Calculated properties

NH3 adsorbed on Mo(110) precovered with 3.6 PF3 per nm² (1.12 nm² cell) was studied in r2SCAN+rVV10//rev-vdW-DF2 (remark: the same calculation in rev-vdW-DF2 missed its lab check on clean surfaces), where its adsorption energy (negative if bound) equals -1.57 eV and its change in adsorption energy from the clean surface (positive if weaker) equals -0.36 eV.